Si-N scission by HF with H₃PO₄ (aqueous, SiCN modeled as the cluster Si(CH₂SiH₃)(OH)₂-NHSiH₃), associative reaction path, 1 M etchant as a preformed complex, 3 added explicit waters / LC-ωPBE-D3(BJ)/SMD//B3LYP-D4 (remark: this method missed its lab check; ωB97M-V's Si-N barriers are far below those from measured etch rates) / Gibbs energy barrier at 25 °C (largest rise from the reactants or any minimum reached first) 46.5 kJ/mol / log10 of the Eyring rate per bond in s⁻¹ (25 °C, 1 mol/L of preassociated etchant) 4.6
gas-phase oxygen transfer MoCp(CO)(NO) + N2O → MoOCp(CO)(NO) + N2 / CCSD(T)//ωB97X-D3(BJ) (ωB97X-V for some structures) (remark: the same calculation in ωB97M-V missed its lab check on transition metals' reaction enthalpies) / reaction enthalpy at 298 K -309.9 kJ/mol
amorphous In-Ga-Zn oxide (In:Ga:Zn = 1:3:6), O atom (bonded to 2 In and 2 Zn; 3.06 Å from the defect) at interstitial H (charge -1; as a hydroxyl; nearest metals Ga at 2.5 Å, Zn at 2.5 Å, In at 3.0 Å, In at 3.0 Å and Ga at 3.0 Å) / HSE06 on r2SCAN geometries (remark: such values missed their lab check; a learned potential made the glass; it may ionize in a larger cell; metals trap two of the electrons, and in HSE06 such forms are almost never as stable as charge +1) / quadrupole coupling C_Q of ¹⁷O -3.09 MHz
isolated slab with 6 metal-atom layers built from bulk antipolar Pbca Hf₀.₅Zr₀.₅O₂ in the (001) orientation, indexed on a 10.0 × 5.2 × 5.1 Å cell, Hf/Zr in alternating planes, bare, 1 Sr_Hf + 1 V_O per 53 Å² cell, dopants in the middle layers / LDA on r2SCAN+rVV10 geometries (remark: not checked against measurements; the doped film is only metastable; includes a rearrangement of a face) / solution energy (taking up rock-salt SrO and giving off monoclinic HfO2) 0.829 eV per Sr / magnitude of the change on doping in the vacuum-level step 0.24 eV
wurtzite AlN [P63mc], Hf on Al's site next to Ti on Al's site, charge +1, spin 1/2, about Cs symmetry, nucleus: Ti with 4 N at 1.94 to 2.08 Å, part of the defect and with the most spin / r2SCAN on HSE06 geometries / net spin on the atom (in its Voronoi cell) 0.778 electrons
cleavage of the SiF₂-Si back bond (the Si-Si bond) by aqueous OH⁻ and N(CH₃)₄⁺ on an edge of a ten-atom Si cluster capped with H, representing a Si(100) face, 3 more waters included explicitly, 1 mol dm⁻³ etchant with its components already associated, proceeds associatively, not by the lowest path found / r2SCAN-D4/SMD//B3LYP-D4 (remark: this method missed its lab check; rough, as a constrained structure stands in for a saddle) / Gibbs energy barrier at 25 °C (largest rise from the reactants or any minimum reached first) 42.3 kJ/mol
sapphire (Al₂O₃), Ni interstitial defect, charge -1, spin 1/2, about C1 symmetry, nucleus: Ni with 3 O at 1.97 to 2.22 Å and 4 Al at 2.18 to 2.28 Å, part of the defect and with the most spin / PBEsol on HSE06 geometries (remark: not checked against measurements; this charge is never the stable one) / quadrupole coupling eQVzz/h of ⁶¹Ni 21.4 MHz
alpha-cristobalite SiO₂ (101) surface carrying 4.9 × 10¹⁴ single silanols/cm², band of the torsion of OH bonded to Hf (the higher in wavenumber of 2 such; one mode per cell) at the reacting site before the step O-Hf(C5H5)(OH)2* + H2O → O-Hf(OH)3* + CpH (earlier: HfCp(NMe2)3 binds at O-H and loses NMe2 as HNMe2, then H2O replaces the grafted group's NMe2 with OH, releasing HNMe2 (twice)), cell covering 1.6 square nanometres / rev-vdW-DF2 (remark: not checked against measurements; less sure, as it couples to atoms that were held) / infrared intensity (per cell, field normal to the surface) 53 km/mol